DFT results

With DFT-r2SCAN, we obtain for interstitial C at the asymmetric 52.2° grain boundary (3 -4 0)/(2 -11 10) (Σ75) in fcc Rh (site ranked 2 of 141 from the most stable by a learned potential, 0.92 solute atoms per nm²) (remark: not checked against measurements) an E<sub>seg</sub> relative to the most stable site in bulk Rh (negative if bound) of -0.73 eV.